First-principles data

r2SCAN+U run on zinc nickel oxide ZnNiO2 in C2/m finished: K0 = 202 GPa
r2SCAN+U run on K2Co3(P2O7)2·2H2O in P2_1/c finished: K0 = 62 GPa
r2SCAN run on Ti-Re-Fe compound Ti8ReFe7 in Pm-3m finished: K0 = 209 GPa
r2SCAN run on MnFeSi in Pnma finished: K0 = 169 GPa